Simulation summary

According to PBEsol on r2SCAN geometries, glide on (0001) with slip vector 1/3[2-1-10] in CdSe [P63mc] (shuffle-set slip) (remark: not checked against measurements) has an unstable stacking fault energy γ_usf with relaxation only normal to the slip plane of 476 mJ/m².